Relaxed structures from a DFT study of antisite disorder in Al3Y (P63/mmc); long-range order parameter 0.00, where 1 is ordered and 0 random

They can include metastable forms, forms that only their symmetry keeps from distorting, and reference structures, such as a clean host or a free molecule. Many lattices were held, and may come from another functional. Learned potentials proposed many of the starting structures, and made any amorphous part.

A periodic cell (144 Al and 48 Y atoms), relaxed in PBEsol with the lattice free:
192
Lattice="6.1181 11.0936 10.0635 5.403 -10.8155 10.2202 11.6366 0.4772 -10.2184" pbc="T T T"
Al 11.526 -0.706 -8.119
Al 9.798 -0.801 -5.886
Y 12.002 1.628 -5.895
Al 12.921 4.61 -5.48
Al 12.623 -1.279 -5.268
Al 14.475 2.767 -4.071
Al 7.232 1.055 -3.907
Al 8.084 -1.611 -3.73
Al 10.074 1.297 -3.642
Y 13.021 -3.616 -3.396
Al 10.687 -1.436 -3.321
Y 14.307 6.6 -3.055
Y 12.003 3.617 -2.757
Y 14.422 -6.61 -2.564
Y 13.014 0.373 -2.626
Al 8.456 3.16 -2.569
Al 15.239 -1.738 -2.441
Al 16.526 8.816 -2.118
Y 7.829 -3.662 -1.26
Al 10.777 -3.363 -1.286
Y 8.223 0.148 -1.212
Y 15.132 3.357 -1.179
Y 9.932 5.542 -1.107
Al 10.478 2.098 -0.957
Al 12.832 -4.937 -0.584
Al 13.282 -2.193 -0.626
Al 11.075 -0.732 -0.648
Al 13.005 5.547 -0.56
Y 15.749 -4.044 -0.472
Al 14.877 7.58 -0.235
Al 14.947 0.023 -0.104
Al 12.896 1.566 0.062
Y 3.406 -1.011 0.171
Al 17.125 1.442 0.196
Al 10.108 -5.212 0.521
Al 6.483 -1.666 0.506
Al 5.623 1.098 0.675
Y 8.23 3.115 0.677
Al 5.399 3.836 0.798
Al 17.014 4.083 0.939
Al 10.215 0.862 1.313
Al 1.23 1.175 1.339
Al 4.836 -3.572 1.536
Y 9.506 -2.216 1.527
Y 11.771 3.74 1.53
Al 14.627 5.211 1.483
Al 16.928 6.955 1.598
Y 17.429 -6.284 1.795
Al 7.532 -4.381 1.834
Al 14.759 -2.222 1.758
Al 12.244 -1.313 1.81
Al 9.644 5.779 1.781
Al 15.627 -8.734 1.863
Y 12.897 -7.054 1.867
Al 12.056 -4.01 1.854
Al 7.851 0.266 1.99
Al 14.884 9.094 1.954
Y 12.292 7.186 2.11
Al 16.498 -0.296 2.204
Y 14.974 2.318 2.344
Al 14.77 -4.734 2.416
Al 12.362 1.161 2.681
Al 2.483 -0.555 2.929
Al 18.686 -1.303 3.141
Al 6.552 2.296 3.084
Y 18.299 2.183 3.199
Y 3.574 2.465 3.169
Y 5.463 -0.954 3.263
Al 5.567 5.094 3.307
Al 16.518 4.839 3.428
Al 8.255 4.402 3.509
Y 9.761 -5.913 3.576
Al 17.048 -3.886 3.717
Al 14.046 -0.626 3.714
Al 6.729 -6.645 3.797
Al 14.816 7.068 3.766
Al 13.104 9.88 3.927
Al 10.275 2.474 4.004
Al 13.544 4.631 4.035
Al 10.792 5.29 4.045
Al 13.992 -9.158 4.115
Al 5.794 -3.919 4.063
Y 8.586 7.527 4.066
Al 12.687 -4.97 4.237
Al 8.247 -2.962 4.186
Al 10.979 -2.929 4.159
Al 10.657 -0.29 4.163
Al 17.394 7.36 4.239
Al 7.972 0.014 4.715
Al 16.198 0.769 4.686
Y 15.229 -6.536 4.803
Al 14.749 -3.092 4.848
Al 18.884 4.853 4.887
Al 3.609 -2.86 5.053
Al 12.054 -7.283 5.342
Al 3.347 -0.171 5.332
Al 15.851 3.223 5.331
Al 5.559 1.369 5.406
Y 13.075 1.707 5.389
Al 9.914 -9.324 5.51
Al 7.969 2.662 5.513
Al 20.562 -1.43 5.702
Al 5.444 6.932 5.838
Y 12.477 7.052 5.757
Al 7.387 -4.851 5.932
Y 17.538 -1.62 5.887
Al 4.765 4.173 5.935
Al 7.432 5.284 5.923
Al 8.471 -7.155 6.168
Al 12.069 -1.48 6.243
Al 9.248 -1.684 6.306
Al 14.718 -0.529 6.325
Al 11.188 3.9 6.294
Al 15.691 7.116 6.339
Al 5.57 -7.457 6.361
Al 16.755 -4.452 6.416
Y 6.271 -2.045 6.469
Al 13.589 -4.895 6.704
Al 4.674 -4.812 6.714
Al 9.784 6.165 6.738
Y 10.322 -4.486 6.76
Y 18.232 1.787 6.899
Al 14.106 4.723 6.851
Al 17.209 4.99 6.926
Y 11.292 10.154 7.012
Y 10.051 1.104 7.062
Y 7.951 8.436 7.452
Y 7.516 -9.626 7.613
Al 15.061 -2.638 7.69
Al 4.626 0.283 7.799
Al 15.287 2.074 7.818
Al 6.367 2.448 7.762
Al 8.755 3.854 7.799
Al 12.722 2.646 8.11
Y 10.698 -8.215 8.16
Al 19.318 -0.929 8.225
Al 16.373 -0.342 8.549
Al 7.579 -0.127 8.468
Al 11.791 5.345 8.491
Al 12.628 -3.254 8.628
Al 10.421 -1.659 8.571
Y 7.174 -5.956 8.701
Y 5.891 5.484 8.722
Al 10.855 7.784 8.68
Al 8.081 -3.004 8.761
Al 12.246 -5.86 8.858
Al 17.467 -2.883 8.929
Y 13.097 -0.199 8.865
Al 17.746 3.841 9.152
Al 6.613 10.655 9.338
Al 5.146 -8.365 9.371
Al 20.205 2.307 9.538
Al 5.7 -1.856 9.626
Al 10.68 3.127 9.587
Al 14.128 4.496 9.678
Al 10.123 -4.459 9.761
Al 21.163 -0.235 10.098
Al 17.632 1.486 10.077
Y 9.073 5.801 10.089
Al 6.731 8.107 10.151
Al 8.474 -8.283 10.298
Y 8.035 2.436 10.32
Al 10.432 0.469 10.464
Y 14.862 -2.311 10.731
Al 13.141 2.317 10.817
Al 11.645 -2.107 10.889
Al 17.754 -1 11.013
Al 15.296 0.634 11.04
Al 7.689 -0.378 11.16
Al 15.938 3.259 11.241
Al 11.812 4.864 11.325
Al 12.559 -4.66 11.38
Al 6.629 -3.892 11.359
Al 8.605 -5.765 11.58
Al 9.029 -2.679 11.557
Al 19.474 0.888 11.868
Al 7.353 4.677 12.406
Al 10.875 2.474 12.467
Y 12.857 -0.118 12.585
Y 8.056 7.619 12.741
Al 17.231 1.803 13.212
Al 15.935 -0.949 13.286
Al 11.01 -2.93 13.405
Y 9.609 -0.168 13.445
Al 14.425 2.271 13.473
Y 9.908 5.052 13.912
Y 8.378 -4.281 14.122
Al 11.962 1.495 14.907
Al 9.173 2.377 15.164
Al 14.257 -0.357 15.335
Al 11.69 -1.218 15.413
Y 10.066 0.56 17.388

A periodic cell (144 Al and 48 Y atoms), relaxed in PBEsol with the lattice free:
192
Lattice="-9.0199 5.4883 9.6004 -6.3484 10.1869 -9.4712 -12.9081 -11.0736 -5.6504" pbc="T T T"
Al -17.276 0.387 -13.971
Al -19.348 -1.207 -13.246
Al -21.432 0.622 -12.292
Al -18.962 1.364 -12.041
Al -16.515 1.726 -11.46
Y -15.294 4.22 -11.141
Al -17.327 -0.609 -10.724
Y -15.561 -2.996 -10.455
Al -20.585 2.432 -10.195
Al -20.164 -0.331 -9.944
Al -18.624 -2.652 -9.811
Y -14.445 0.649 -9.703
Al -8.931 7.192 -9.352
Al -16.773 5.626 -8.957
Al -19.449 4.638 -8.764
Y -18.1 1.647 -8.633
Al -22.463 3.253 -8.647
Al -10.95 4.364 -8.639
Al -15.485 3.241 -8.453
Y -13.61 5.823 -8.478
Al -13.925 -2.202 -8.127
Al -16.431 -0.959 -7.941
Al -12.981 2.702 -7.778
Al -19.129 -1.198 -7.522
Al -21.711 5.481 -7.309
Al -12.948 0.077 -7.174
Al -10.811 6.625 -7.174
Y -21.642 0.645 -7.082
Al -12.92 8.475 -7.067
Y -8.367 4.725 -7.031
Al -6.05 7.233 -6.983
Y -16.186 -3.84 -6.864
Al -17.355 4.122 -6.853
Al -10.377 1.788 -6.818
Al -14.917 -6.561 -6.584
Al -19.208 6.16 -6.398
Al -19.998 3.404 -6.334
Al -25.643 3.448 -6.217
Y -16.195 7.205 -6.192
Y -8.752 8.621 -6.194
Y -15.765 1.475 -6.074
Al -22.818 3.292 -6.094
Al -11.439 4.212 -6.061
Al -10.905 -1.178 -5.974
Al -5.423 4.506 -6.032
Al -7.745 1.761 -5.921
Al -21.043 -2.129 -5.744
Al -14.694 -1.365 -5.68
Al -18.818 1.135 -5.692
Al -14.642 4.195 -5.655
Y -12.645 -3.713 -5.631
Al -8.281 -0.839 -5.586
Al -23.886 5.704 -5.475
Al -13.047 6.452 -5.458
Al -24.506 1.133 -5.42
Al -13.636 -8.669 -5.08
Al -17.213 9.816 -4.978
Al -7.146 6.257 -4.782
Y -17.697 -1.535 -4.653
Y -12.568 1.639 -4.682
Al -11.503 8.964 -4.67
Y -10.85 -6.63 -4.373
Al -22.954 -0.793 -4.305
Al -19.315 7.673 -4.259
Al -9.688 3.018 -4.239
Y -21.271 5.3 -4.154
Al -10.056 11.292 -4.178
Y -9.965 6.104 -4.092
Al -13.292 11.401 -4.136
Y -17.871 -5.247 -3.966
Al -7.15 -2.658 -4.041
Al -9.974 0.308 -3.981
Y -17.73 4.646 -4.044
Al -20.324 -0.215 -3.834
Al -9.992 -3.465 -3.674
Al -12.423 -1.271 -3.698
Al -6.577 0.274 -3.738
Al -4.638 5.933 -3.723
Y -14.281 -6.239 -3.619
Al -20.046 2.542 -3.64
Al -22.904 2.614 -3.633
Al -25.769 2.961 -3.621
Al -12.506 4.479 -3.642
Al -14.957 5.94 -3.642
Al -15.078 -2.974 -3.521
Al -14.9 0.113 -3.503
Y -6.731 3.514 -3.535
Al -17.45 1.559 -3.384
Al -23.365 7.427 -3.285
Al -20.244 -2.901 -3.168
Al -12.382 7.174 -2.975
Y -14.883 8.877 -2.965
Al -8.998 8.94 -3.013
Y -16.744 11.97 -2.883
Al -25.107 0.326 -2.766
Y -4.458 -2.013 -2.717
Al -24.038 4.839 -2.715
Y -14.817 3.116 -2.453
Al -17.923 8.992 -2.489
Al -11.644 12.768 -2.423
Al -16.619 -7.431 -2.076
Al -22.293 0.598 -2.129
Al -6.524 -4.203 -1.974
Al -19.266 6.114 -1.917
Y -12.282 -3.571 -1.818
Al -11.575 2.535 -1.814
Y -6.778 6.825 -1.797
Al -17.946 -3.203 -1.736
Al -10.486 -0.98 -1.636
Y -8.738 1.433 -1.572
Al -2.295 1.86 -1.619
Al -13.989 11.556 -1.598
Al -11.971 -6.446 -1.52
Al -9.045 4.449 -1.513
Al -16.629 6.341 -1.512
Y -21.016 8.467 -1.518
Y -16.757 -0.545 -1.382
Al -9.022 -3.157 -1.299
Al -21.956 -1.958 -1.262
Al -7.067 -1.315 -1.334
Al -19.621 0.897 -1.333
Al -4.769 4.432 -1.32
Al -19.265 10.978 -1.347
Y -21.38 3.572 -1.179
Al -11.734 5.161 -1.199
Al -14.022 6.551 -1.191
Al -9.81 7.033 -1.216
Y -5.192 1.183 -1.126
Y -15.474 -4.756 -1.002
Y -11.819 9.415 -0.999
Y -13.203 0.066 -0.86
Y -18.011 3.449 -0.888
Al -20.319 -3.968 -0.626
Al -18.22 -5.695 -0.488
Al -16.484 10.309 -0.456
Al -15.371 13.304 -0.178
Al -19.385 -1.452 -0.014
Al -15.5 1.897 0.149
Al -18.277 8.053 0.098
Al -13.068 3.155 0.289
Al -15.309 4.675 0.315
Al -4.886 -1.526 0.382
Al -11.39 -2.101 0.648
Al -2.715 0.146 0.557
Al -20.087 5.794 0.553
Al -14.052 -2.719 0.718
Y -7.104 3.438 0.73
Al -16.89 -2.795 0.805
Al -8.798 -1.647 0.798
Y -22.39 0.464 0.752
Al -3.601 2.987 0.801
Al -8.051 6.216 0.755
Al -7.417 0.519 0.923
Al -17.874 0.783 0.987
Y -15.302 7.901 1.019
Al -14.156 10.762 0.956
Al -15.436 -0.514 1.2
Al -12.937 6.055 1.168
Y -10.533 0.755 1.445
Al -20.055 2.611 1.368
Al -17.487 5.812 1.405
Al -10.247 7.568 1.363
Y -10.511 4.348 1.453
Al -19.201 -4.544 1.804
Y -21.463 -2.554 1.901
Al -17.107 3.238 1.894
Al -13.516 1.285 2.091
Al -12.5 8.823 2.073
Al -19.995 -0.085 2.309
Y -5.065 0.918 2.621
Al -12.741 -1.214 2.703
Al -18.5 -2.211 2.78
Al -21.716 -5.253 3.155
Al -15.918 1.186 3.174
Al -8.134 5.253 3.213
Y -14.198 4.182 3.305
Al -8.381 -0.119 3.536
Al -18.528 1.623 3.503
Al -11.52 6.528 3.475
Y -15.582 -2.053 3.638
Al -8.978 2.575 3.575
Al -11.721 2.243 3.822
Al -6.339 3.367 3.779
Al -14.084 7.331 3.809
Al -10.854 4.373 4.912
Y -13.764 0.561 5.182
Al -16.895 0.1 5.36
Y -11.943 9.087 5.407
Al -9.972 6.721 5.666
Al -12.826 6.163 5.832
Y -7.968 4.292 6.3
Al -10.854 4.56 7.685

A periodic cell (144 Al and 48 Y atoms), relaxed in PBEsol with the lattice free:
192
Lattice="0.3463 0.0004 -14.9922 -12.7815 -9.9612 0.3177 -12.9134 10.1121 0.3141" pbc="T T T"
Al -12.586 -0.022 -14.496
Al -13.587 3.035 -14.156
Al -8.306 -4.533 -14.145
Al -20.031 0.959 -13.974
Al -4.659 -1.261 -13.855
Al -15.946 -0.33 -13.88
Al -16.016 2.389 -13.805
Al -7.134 2.867 -13.818
Al -18.519 -1.211 -13.7
Al -23.098 0.91 -13.708
Al -9.387 4.243 -13.643
Y -14.484 8.189 -13.636
Y -13.495 -4.701 -13.51
Al -11.607 8.61 -13.486
Al -11.239 2.333 -13.423
Al -16.831 6.243 -13.391
Y -19.834 -3.885 -13.303
Y -16.373 -3.311 -13.295
Al -21.709 -1.392 -13.342
Al -4.923 1.483 -13.309
Al -21.573 3.074 -13.333
Al -15.462 -6.916 -13.079
Y -12.042 5.539 -12.983
Y -12.792 -8.213 -12.868
Al -10.676 -5.337 -12.925
Al -7.128 -0.126 -12.916
Y -18.654 3.702 -12.853
Al -6.337 -3.181 -12.734
Al -13.574 -1.763 -12.622
Al -10.706 -0.355 -12.616
Al -2.66 0.363 -12.556
Al -8.885 -2.311 -12.479
Al -5.048 4.134 -12.413
Al -14.037 0.871 -12.347
Al -8.955 1.707 -12.158
Al -11.379 -3.09 -11.637
Y -15.029 4.875 -11.645
Al -18.338 0.533 -11.477
Al -3.201 -2.378 -11.398
Al -10.255 -7.353 -11.289
Al -20.825 1.509 -11.264
Al -12.783 2.806 -11.301
Al -7.591 4.158 -11.264
Al -20.282 -1.261 -11.195
Al -10.337 3.725 -11.167
Al -15.918 -0.762 -11.145
Al -4.983 -0.355 -11.128
Al -16.325 2.205 -11.1
Al -13.183 7.497 -11.007
Al -12.473 -5.571 -10.865
Al -3.809 2.214 -10.916
Y -9.461 6.595 -10.866
Al -15.409 -5.25 -10.832
Y -8.305 -4.946 -10.804
Y -23.422 -0.147 -10.569
Al -7.225 -1.832 -10.543
Al -6.889 1.589 -10.463
Al -17.866 5.533 -10.524
Al -11.976 -0.48 -10.355
Y -18.08 -3.157 -10.305
Al -9.27 -0.058 -10.151
Al -18.909 2.927 -9.954
Y -13.918 -2.847 -9.852
Al -12.504 -8.094 -9.841
Y -1.91 -0.193 -9.64
Y -12.48 4.887 -9.347
Y -14.165 1.167 -9.185
Al -10.794 -3.693 -9.085
Al -11.207 2.007 -8.944
Al -9.177 4.286 -8.859
Al -10.786 -6.35 -8.801
Al -17.143 1.136 -8.812
Al -14.867 6.769 -8.806
Y -4.86 -2.241 -8.681
Al -4.859 0.831 -8.707
Al -21.442 2.375 -8.706
Al -12.252 8.245 -8.605
Al -13.597 -5.514 -8.479
Al -16.351 -1.351 -8.482
Y -19.67 -0.196 -8.456
Y -6.062 3.889 -8.511
Y -16.211 3.94 -8.356
Al -6.224 -4.926 -8.319
Al -16.118 -4.368 -8.283
Al -8.204 -2.939 -8.305
Al -15.883 -7.066 -8.207
Al -7.338 -0.501 -8.143
Al -20.562 -3.252 -8.044
Al -22.298 -1.217 -7.966
Al -8.526 1.868 -8.025
Al -10.527 6.398 -7.942
Y -10.772 -0.991 -7.549
Al -13.622 -8.02 -7.405
Al -13.94 -1.175 -7.404
Al -18.971 2.713 -7.354
Al -18.153 -2.97 -7.177
Al -13.566 3.258 -7.006
Al -12.516 -3.567 -6.894
Y -23.722 1.087 -6.933
Y -8.971 -5.279 -6.766
Al -11.028 4.106 -6.8
Al -15.738 1.308 -6.497
Al -6.256 1.559 -6.511
Al -13.498 9.41 -6.51
Al -10.485 1.655 -6.259
Al -16.888 5.843 -6.25
Al -11.813 -6.175 -6.16
Al -2.823 -1.923 -6.228
Al -12.912 0.86 -6.206
Y -3.213 0.989 -6.087
Al -6.949 5.498 -6.055
Y -13.376 6.157 -6.062
Al -6.528 -3.419 -6.023
Al -15.368 -2.882 -6.01
Al -5.451 -0.961 -5.903
Al -21.067 1.829 -5.871
Al -11.049 8.251 -5.799
Y -14.81 -5.772 -5.725
Al -17.192 -1.002 -5.701
Al -5.022 3.649 -5.561
Al -9.548 5.899 -5.617
Al -8.275 0.164 -5.526
Al -18.688 0.97 -5.522
Al -9.157 -2.383 -5.362
Y -20.625 -1.422 -5.274
Al -15.426 3.754 -5.127
Al -12.858 -8.462 -4.94
Al -13.207 -1.632 -4.937
Y -8.435 3.161 -4.925
Y -18.61 3.836 -4.524
Y -12.182 3.261 -4.156
Y -9.898 -7.013 -3.913
Al -8.017 -4.386 -3.91
Y -11.433 -3.792 -3.931
Y -17.494 -3.5 -3.915
Y -10.983 0.06 -3.926
Al -7.008 -1.682 -3.802
Al -14.06 0.83 -3.798
Al -16.704 1.435 -3.805
Al -15.936 6.292 -3.821
Al -3.637 -1 -3.684
Y -5.629 1.175 -3.574
Al -14.508 -3.789 -3.53
Al -22.831 -0.158 -3.468
Al -15.631 -1.296 -3.35
Y -13.516 8.782 -3.447
Al -20.561 -3.79 -3.275
Al -18.407 -0.694 -3.276
Al -1.947 1.369 -3.252
Al -13.023 -6.302 -3.209
Al -20.304 1.225 -3.229
Al -6.16 4.054 -3.197
Y -10.735 6.718 -3.123
Al -16.2 -6.341 -2.987
Al -5.438 -3.921 -2.881
Al -13.546 5.725 -2.914
Al -8.368 0.709 -2.775
Al -11.84 -8.789 -2.53
Al -9.506 -1.82 -2.336
Al -12.84 -1.433 -2.176
Y -15.198 3.352 -2.092
Al -9.45 -4.361 -1.675
Al -5.548 -1.49 -1.608
Al -12.678 1.473 -1.645
Y -8.465 3.974 -1.464
Al -13.094 -4.252 -1.382
Al -15.794 7.455 -1.385
Y -20.628 -1.405 -1.288
Al -15.892 -4.252 -1.164
Al -15.149 0.428 -1.211
Al -22.179 1.348 -1.176
Y -20.278 3.675 -1.213
Al -17.215 -1.688 -1.098
Al -18.803 -3.852 -0.99
Al -23.672 -0.927 -0.918
Y -18.049 1.249 -0.944
Y -11.809 4.173 -0.928
Al -0.399 0.189 -0.824
Y -3.465 0.492 -0.756
Al -14.394 -6.922 -0.679
Al -12.786 7.154 -0.716
Y -11.269 -6.529 -0.632
Al -6.67 0.91 -0.623
Y -4.94 3.533 -0.549
Al -6.379 -3.836 -0.388
Al -17.414 4.336 -0.425
Al -14.503 -2.176 -0.19
Al -10.028 6.526 -0.215
Y -9.802 0.718 -0.147
Al -8.05 -1.791 -0.037
Al -14.877 5.422 0.147
Y -11.185 -2.664 0.247
